B1 magnesium oxide, Mg-site vacancy, charge -1, spin 1/2, about C4v symmetry, nucleus: Mg with 6 O at 2.02 to 2.15 Å, 2.15 Å from the atom with the most spin, mean of 4 alike by PBEsol on HSE06 geometries (remark: HSE06, which gave the structure, may spread the hole too far) => magnesium-25 quadrupole coupling constant eQV_zz/h 1.53 MHz, atomic spin population (Voronoi partitioning) -0.004 electrons
diamond cubic silicon (Fd-3m, No. 227), substitutional Mg, charge +1, spin 3/2, about Td symmetry, nucleus: Mg with 4 Si at 2.59 to 2.62 Å, part of the defect and with the most spin by HSE => magnesium-25 quadrupole coupling constant eQV_zz/h 0.00 MHz, atomic spin population (Voronoi partitioning) 0.344 electrons, site-projected net spin of s character (PAW sphere) -0.006 electrons, p-projected spin magnetization within the atom's PAW sphere 0.059 electrons, integrated d spin density inside the atomic PAW sphere 0.010 electrons
alpha-quartz silica (P3_221, No. 154), vacancy–Mg defect pair (V(O)–Mg(Si)), charge +1, spin 1/2, about C1 symmetry, nucleus: Mg with 3 O at 1.80 to 1.96 Å, part of the defect, 1.96 Å from the atom with the most spin by r²SCAN on HSE06 geometries (remark: HSE06, which gave the structure, may spread the hole too far) => magnesium-25 quadrupole coupling constant eQV_zz/h -34.0 MHz, atomic spin population (Voronoi partitioning) -0.010 electrons
m-hafnium oxide, Hf-site Mg, charge -1, spin 1/2, about C1 symmetry, nucleus: Mg with 6 O at 2.02 to 2.25 Å, part of the defect, 2.17 Å from the atom with the most spin by DD-PBE0 on HSE06 geometries (remark: this charge is never the stable one) => magnesium-25 quadrupole coupling constant eQV_zz/h 4.71 MHz, atomic spin population (Voronoi partitioning) -0.004 electrons
4H-silicon carbide, vacancy–Mg defect pair (V(C)–Mg(Si)), 4H polytype, charge +1, spin 1/2, on the hexagonal site of Si and the quasi-cubic site of C, about C1 symmetry, nucleus: Mg with 3 C at 2.08 to 2.21 Å, part of the defect, 2.21 Å from the atom with the most spin by r²SCAN on HSE06 geometries => magnesium-25 quadrupole coupling constant eQV_zz/h -17.8 MHz, atomic spin population (Voronoi partitioning) 0.053 electrons
bixbyite In2O3 (Ia-3), Mg on In's site next to a vacancy of O, charge +2, spin 1/2, on the In site with 6 O at a mean 2.19 Å, about C1 symmetry, nucleus: Mg with 5 O at 1.99 to 2.10 Å, part of the defect, 2.03 Å from the atom with the most spin by HSE => magnesium-25 quadrupole coupling constant eQV_zz/h 12.2 MHz, quadrupole asymmetry parameter 0.28, atomic spin population (Voronoi partitioning) -0.010 electrons, site-projected net spin of s character (PAW sphere) -0.002 electrons, p-projected spin magnetization within the atom's PAW sphere -0.002 electrons, integrated d spin density inside the atomic PAW sphere -0.001 electrons
rutile SnO2 (P42/mnm), Mg on Sn's site, charge +1, spin 3/2, about Cs symmetry, nucleus: Mg with 6 O at 1.96 to 2.22 Å, part of the defect, 2.18 Å from the atom with the most spin by DD-PBE0 on HSE06 geometries (remark: a lower, rearranged state exists; the ground state is unsure) => magnesium-25 quadrupole coupling constant eQV_zz/h 8.10 MHz, atomic spin population (Voronoi partitioning) -0.011 electrons
alpha-alumina, vacancy–Mg defect pair (V(O)–Mg(Al)), charge 0, spin 1/2, about C1 symmetry, nucleus: Mg with 5 O at 1.94 to 2.08 Å, part of the defect, 3.28 Å from the atom with the most spin by r²SCAN on HSE06 geometries => magnesium-25 quadrupole coupling constant eQV_zz/h 13.0 MHz, atomic spin population (Voronoi partitioning) 0.172 electrons
IGZO (P2/m, No. 10), O–Mg defect pair (O(i)–Mg(Zn)), Ga and Zn ordered in rows, charge +1, spin 1/2, about Cs symmetry, nucleus: Mg with 6 O at 1.97 to 2.13 Å, part of the defect, 2.12 Å from the atom with the most spin by DD-PBE0 on HSE06 geometries => magnesium-25 quadrupole coupling constant eQV_zz/h 4.73 MHz, atomic spin population (Voronoi partitioning) -0.004 electrons